At the ωB97X-D3(BJ) level, the protolysis reaction Ti(CH3)Cl3(g) + (CH3)2NNH2(g) → Ti(CH3N(CH3)NH)Cl3(g) + CH4(g) shows a length of the newly formed Ti–N bond in the first product of 1.83 Å, a Mayer bond order of the new Ti-N bond in the first product of 1.42, a charge on Ti in the first product from Hirshfeld population analysis of 0.41 e, a d(H–C) of the new bond in the second product of 1.10 Å and a MBO of the newly formed H–C bond in product 2 of 1.00.